DFT results

Within DFT-PBE, V$_{2}$Ti$_{3}$Si$_{3}$ (P6$_{3}$/mcm) (-2% biaxial strain parallel to (10-10)) is found to have an electronic density of states near the Fermi level (within about 0.4 eV) of 0.643 states/eV per atom.
Within DFT-PBE, LuScGaAlO6 (Cm) is found to have a ρ$_{calc}$ of 5.997 g/cm3, a mean nearest-neighbour (NN) spacing of 1.931 Å, a lattice constant a of 11.92 Å, a b lattice parameter of 3.232 Å, a lattice parameter c of 5.958 Å and a conventional unit cell angle β of 95.27 °.
GeSi2N4 (Pm) (+1.5% uniaxial strain along [010]) was studied in DFT-PBE, where its first-shell Ge bond distance (max.) equals 1.866 Å and its mean transverse normal strain equals -0.278 %.
Within PBE+D3(BJ), a sheet of HgCaCl$_{4}$ is found to have a conduction band minimum below the vacuum level of 5.3 eV.
Within DFT-PBEsol, Ti5Si3C (P63/mcm) (+1.5% biaxial strain in the (0001) plane) is found to have a lattice constant a of 7.522 Å, a lattice parameter c of 5.066 Å, a ρ$_{calc}$ of 4.491 g/cm3, a mean nearest-neighbour (NN) spacing of 2.389 Å, a min. C–1NN distance of 2.152 Å and a first-shell C bond distance (max.) of 2.152 Å.
Within DFT-r2SCAN, ordered Ge$_{0.25}$Si$_{0.75}$ (P-4m2) (-3% biaxial strain parallel to (100)) is found to have a strain-induced change in total energy of 25.58 meV atom⁻¹ and an average of the two in-plane principal stresses (tension taken as positive) of -6.735 GPa.
Experimentally, unstrained HfC (Fm-3m) has a bulk modulus of 241 GPa (298 K). Within PET-OMAD-S (machine-learned potential), HfC (hafnium(IV) carbide) (Fm-3m) (lattice parameters set to HfN values) is found to have a bulk elastic modulus of 308 GPa.
Within DFT-PBEsol, Cs$_{2}$AgBiI$_{6}$ (caesium silver bismuth iodide) (P4/mmm) is found to have a calculated VBM–CBM gap of 0.0 eV.
ZrTaSi2 (Pm) was studied in WC, where its electronic density of states near the Fermi level (within about 0.4 eV) equals 0.445 states/eV per atom.
When InN (P63mc) is measured, the band gap is 0.69 eV. wurtzite indium mononitride was studied in HSE03, where its calculated VBM–CBM gap equals 0.4 eV.
Within PET-MAD-S 1.6 (machine-learned potential), ZnPtSeTe (P4/mmm) (uniaxially strained by -2.4% along [110]) is found to have a strain-induced change in total energy of 6.830 meV atom⁻¹ and a uniaxial stress (tension positive) of -4.595 GPa.
Within r²SCAN+D3(BJ), BeMg (P-6m2) (at 8 GPa) (remark: doubtful) is found to have a mean magnitude of the group velocity on the Fermi surface of 9.443 10⁵ m/s.
Experiment gives Si3N4 (β, P63/m) a shear modulus of 120 GPa (ceramic, sintered with 2 wt% Al2O3 and 6 wt% Y2O3, over 99.5% dense) and a Young's modulus of 304 GPa (ceramic, sintered). Within DFT-PBE, willemite-II trisilicon tetranitride (I-43d) is found to have a G$_{H}$ of 149.4 GPa, a modulus of elasticity (Hill average) of 374.2 GPa, a C$_{11}$ of 371.8 GPa, a C$_{12}$ of 192.2 GPa and a C$_{44}$ of 210.1 GPa.
Within GFN1-xTB (tight binding), MoNbS$_{4}$ (R3m) (uniaxially strained by -0.8% along [1-100]) is found to have an electronic density of states near the Fermi level (within about 0.2 eV) of 0.739 states/eV per atom, a strain-induced change in total energy of 0.349 meV atom⁻¹ and a uniaxial stress (tension positive) of -0.955 GPa.
In3P2Sb (C2221) was studied in PET-MAD-S 1.6 (machine-learned potential), where its polycrystalline longitudinal sound velocity equals 4.240 km/s, its S-wave velocity of the polycrystalline material equals 2.290 km/s and its Debye temperature Θ$_{D}$ from the average sound velocity equals 249.2 K.
Within HSE06@PBE, SiWO5 (I4mm) (at 6 GPa) is found to have a calculated VBM–CBM gap of 3.5 eV.
Within MACE-MPA-0+D3(BJ) (machine-learned potential), ZrSSe (P3m1) is found to have a mean atomic volume of 23 Å^3/atom.
Hf$_{2}$ZrC$_{3}$ (P-3m1) was studied in DFT (LDA), where its calculated VBM–CBM gap equals 0.0 eV.
Within BLYP, Al$_{2}$Cu$_{5}$Ni (R-3m) is found to have an E$_{form}$ of -0.2 eV atom⁻¹.
In experiments on Y2WO6 (P2/c), the formation enthalpy is -2929 kJ/mol. Y2WO6 (Cmce) was studied in DFT-PBEsol, where its E$_{form}$ equals -3.0 eV atom⁻¹.
Within PBE+U, Cr$_{2}$Cs$_{3}$F$_{9}$ (P6$_{3}$/mmc) is found to have a net spin moment of 0.0 μB/atom.
ScGeSbTe$_{4}$ (R3m) was studied in r²SCAN+rVV10, where its mean atomic volume equals 30 Å^3/atom.
Within rev-vdW-DF2, Ga2ScB3As6 (P3m1) is found to have an E$_{form}$ of 0.1 eV atom⁻¹.
ZrGeTe (P4/nmm) (lattice parameters set to ZrSnTe values) was studied in DFT-PBE, where its mean nearest-neighbour (NN) spacing equals 3.003 Å and its average Ge-site bond length (8 nearest neighbors) equals 2.947 Å.